{"formula": "Cu5 cluster adsorbed on clean TiN(100)", "case": "lowest-energy isomer identified, without surface reaction", "xc": "RPBE", "remark": "the same calculation in r2SCAN+rVV10 missed its lab check", "−E_form per atom of the adsorbed cluster, relative to isolated adatoms (positive = stable) [eV]": 0.77, "E_detach (one atom to an isolated adatom) [eV]": 1.24, "E_f/atom, referenced to the bulk metal [eV]": 0.97, "average binding energy per atom of the supported cluster, free-atom reference (positive = bound) [eV]": 2.06, "E_3 + E_2 − EN (adsorbed clusters, N the total number of atoms) [eV]": 1.56}
{"formula": "a 3-atom Ta cluster on bare α-Al2O3(0001)", "case": "lowest form found, unreacted with the surface", "xc": "r2SCAN+rVV10", "remark": "this method missed its lab check", "−E_form per atom of the adsorbed cluster, relative to isolated adatoms (positive = stable) [eV]": 1.58, "E_detach (one atom to an isolated adatom) [eV]": 2.95, "E_f/atom, referenced to the bulk metal [eV]": 2.92, "average binding energy per atom of the supported cluster, free-atom reference (positive = bound) [eV]": 5.38}
{"formula": "a 3-atom Ta cluster on Ru(0001), with a full layer of H in fcc hollows", "case": "lowest form found, including any reaction with the surface", "xc": "RPBE", "remark": "the same calculation in r2SCAN+rVV10 missed its lab check; it reacts with the surface, and a lower structure may well be missing", "−E_form per atom of the adsorbed cluster, relative to isolated adatoms (positive = stable) [eV]": 1.15, "E_f/atom, referenced to the bulk metal [eV]": 0.51, "average binding energy per atom of the supported cluster, free-atom reference (positive = bound) [eV]": 6.97}
{"formula": "a 6-atom Sn cluster on α-cristobalite SiO2(101) with 4.9 F per nm²", "case": "lowest form found, unreacted with the surface", "xc": "r2SCAN+rVV10", "remark": "this method missed its lab check", "−E_form per atom of the adsorbed cluster, relative to isolated adatoms (positive = stable) [eV]": 2.46, "E_detach (one atom to an isolated adatom) [eV]": 3.42, "average binding energy per atom of the supported cluster, free-atom reference (positive = bound) [eV]": 2.76, "E_4 + E_2 − EN (adsorbed clusters, N the total number of atoms) [eV]": 4.18, "E_3 + E_3 − EN (adsorbed clusters, N the total number of atoms) [eV]": 4.53}
{"formula": "Ta4 cluster on Co(0001)", "case": "lowest-energy isomer identified, without surface reaction", "xc": "r2SCAN+rVV10", "remark": "this method missed its lab check", "−E_form per atom of the adsorbed cluster, relative to isolated adatoms (positive = stable) [eV]": 0.41, "E_detach (one atom to an isolated adatom) [eV]": 0.79, "E_f/atom, referenced to the bulk metal [eV]": 1.33, "average binding energy per atom of the supported cluster, free-atom reference (positive = bound) [eV]": 6.97, "E_2 + E_2 − EN (adsorbed clusters, N the total number of atoms) [eV]": 1.76}
{"formula": "Re3 cluster on H-terminated Si(111) (one H per top Si atom)", "case": "lowest energy found, reactions with the surface allowed", "xc": "PBEsol", "remark": "the same calculation in r2SCAN+rVV10 missed its lab check; it reacts with the surface, and a lower structure may well be missing", "−E_form per atom of the adsorbed cluster, relative to isolated adatoms (positive = stable) [eV]": 0.43, "E_f/atom, referenced to the bulk metal [eV]": 2.44, "average binding energy per atom of the supported cluster, free-atom reference (positive = bound) [eV]": 6.35}
{"formula": "a 3-atom Pd cluster on Cu(100)", "case": "lowest form found, unreacted with the surface", "xc": "r2SCAN+rVV10", "remark": "this method missed its lab check", "−E_form per atom of the adsorbed cluster, relative to isolated adatoms (positive = stable) [eV]": 0.20, "E_detach (one atom to an isolated adatom) [eV]": 0.34, "average binding energy per atom of the supported cluster, free-atom reference (positive = bound) [eV]": 4.18}
{"formula": "a 3-atom Pd cluster on W(110)", "case": "lowest form found, unreacted with the surface", "xc": "RPBE", "remark": "the same calculation in r2SCAN+rVV10 missed its lab check", "−E_form per atom of the adsorbed cluster, relative to isolated adatoms (positive = stable) [eV]": 0.02, "E_detach (one atom to an isolated adatom) [eV]": 0.06, "average binding energy per atom of the supported cluster, free-atom reference (positive = bound) [eV]": 4.00}
{"formula": "Ti4 cluster adsorbed on clean ZrN(100)", "case": "lowest-energy isomer identified, without surface reaction", "xc": "r2SCAN+rVV10", "remark": "this method missed its lab check; its magnetic state differs between methods", "−E_form per atom of the adsorbed cluster, relative to isolated adatoms (positive = stable) [eV]": 0.98, "E_detach (one atom to an isolated adatom) [eV]": 1.91, "E_f/atom, referenced to the bulk metal [eV]": 0.74, "average binding energy per atom of the supported cluster, free-atom reference (positive = bound) [eV]": 4.14, "E_2 + E_2 − EN (adsorbed clusters, N the total number of atoms) [eV]": 1.90}
{"formula": "Sb_4 cluster adsorbed on a freestanding MoS2 monolayer with a top-side S vacancy concentration of 1/16", "case": "lowest-energy isomer identified, without surface reaction", "xc": "PBEsol", "remark": "the same calculation in r2SCAN+rVV10 missed its lab check; each separated part has a vacancy of its own; a cluster changed between flat and heaped in this method; the flat form isn't level", "−E_form per atom of the adsorbed cluster, relative to isolated adatoms (positive = stable) [eV]": -0.74, "E_detach (one atom to an isolated adatom) [eV]": -0.22, "E_2 + E_2 − EN (adsorbed clusters, N the total number of atoms) [eV]": 0.80}
{"formula": "a 4-atom Mn cluster on bare cubic TaN(100), distorted", "case": "lowest form found, unreacted with the surface", "xc": "r2SCAN+rVV10", "remark": "this method missed its lab check; rests on an intact structure that is metastable against reacting with the surface; the slab's magnetism may be an artefact; a soft, vacancy-free slab, unlike the real crystal", "−E_form per atom of the adsorbed cluster, relative to isolated adatoms (positive = stable) [eV]": 0.60, "E_detach (one atom to an isolated adatom) [eV]": 0.62, "average binding energy per atom of the supported cluster, free-atom reference (positive = bound) [eV]": 2.72, "E_2 + E_2 − EN (adsorbed clusters, N the total number of atoms) [eV]": 0.60}
{"formula": "a 4-atom Rh cluster on bare MgO(100)", "case": "lowest form found, unreacted with the surface", "xc": "r2SCAN+rVV10", "remark": "this method missed its lab check", "−E_form per atom of the adsorbed cluster, relative to isolated adatoms (positive = stable) [eV]": 1.61, "E_detach (one atom to an isolated adatom) [eV]": 2.53, "E_f/atom, referenced to the bulk metal [eV]": 2.66, "average binding energy per atom of the supported cluster, free-atom reference (positive = bound) [eV]": 3.13, "E_2 + E_2 − EN (adsorbed clusters, N the total number of atoms) [eV]": 2.86}
{"formula": "a 5-atom Cu cluster on bare GaN(10-10)", "case": "lowest form found, unreacted with the surface", "xc": "PBEsol", "remark": "the same calculation in r2SCAN+rVV10 missed its lab check", "−E_form per atom of the adsorbed cluster, relative to isolated adatoms (positive = stable) [eV]": 0.77, "E_detach (one atom to an isolated adatom) [eV]": 1.12, "E_f/atom, referenced to the bulk metal [eV]": 0.91, "average binding energy per atom of the supported cluster, free-atom reference (positive = bound) [eV]": 3.16, "E_3 + E_2 − EN (adsorbed clusters, N the total number of atoms) [eV]": 1.08}
{"formula": "graphene-supported In_4 cluster", "case": "lowest-energy isomer identified, without surface reaction", "xc": "rev-vdW-DF2", "remark": "the same calculation in r2SCAN+rVV10 missed its lab check", "−E_form per atom of the adsorbed cluster, relative to isolated adatoms (positive = stable) [eV]": 0.51, "E_detach (one atom to an isolated adatom) [eV]": 1.18, "average binding energy per atom of the supported cluster, free-atom reference (positive = bound) [eV]": 1.41, "E_2 + E_2 − EN (adsorbed clusters, N the total number of atoms) [eV]": 1.44}
{"formula": "Pt5 cluster on Ti(0001)", "case": "lowest-energy isomer identified, without surface reaction", "xc": "PBEsol", "remark": "the same calculation in r2SCAN+rVV10 missed its lab check; includes a change of the slab's own moment; the program warned about an electronic state; the slab's magnetism may be an artefact", "−E_form per atom of the adsorbed cluster, relative to isolated adatoms (positive = stable) [eV]": -0.05}